PBE0-D3(BJ)/SMD//B3LYP-D4 with no outer waters gives the aqueous equilibrium [NbO(OH)4(H2O)]⁻ + C4H6O6 ⇌ [NbO(C4H4O6)(OH)2]⁻ + 3 H2O (ligand, in any protonation state: L-tartrate) (remark: not checked against measurements, and ωB97M-V/SMD's mean absolute error on binding constants is 8.1 log units) a log K at 25 °C of 14.0.